Simulation summary

* NbMo6Cr (#38): r²SCAN density of states at the Fermi level 0.44 per eV per atom
* Sr6AuAs2N (#14): r²SCAN+rVV10 N 2p orbital occupancy per atom 4.9, band center ε_2p − E_F of occupied N states -2.13 eV
* Sr3AsN (#11): r²SCAN+rVV10 arsenic electric field gradient (V_zz) 5.29 ×10²¹ V/m², η of the EFG at As 0.02, magnitude of the As quadrupole coupling constant 39.8 MHz, As NQR frequency ν_NQR (highest line) 19.9 MHz, nitrogen electric field gradient (V_zz) 2.09 ×10²¹ V/m², η of the EFG at N 0.77
* C20H14O10Zn (#2): r²SCAN+rVV10 C11 40.3 GPa, C12 15.2 GPa, C13 18.2 GPa, C22 34.5 GPa, C23 6.5 GPa, C33 76.7 GPa
* Mg4RhPt (#12): r²SCAN imaginary dielectric function ε_2 (interband only) at 3 eV 11, imaginary dielectric function ε_2 (interband only) at 5 eV 4.7
* MgZn12 (#139): r²SCAN imaginary dielectric function ε_2 (interband only) at 3 eV 11, imaginary dielectric function ε_2 (interband only) at 5 eV 2.0
* Ba2CaP2 (#14): HSE calculated bandgap 2.2 eV
* BaAgIn2Pb (I4mm): r²SCAN barium electric field gradient (V_zz) 3.79 ×10²¹ V/m², η of the EFG at Ba 0.00, magnitude of the Ba quadrupole coupling constant 21.7 MHz, Ba NQR frequency ν_NQR (highest line) 10.8 MHz, silver electric field gradient (V_zz) -0.99 ×10²¹ V/m², η of the EFG at Ag 0.00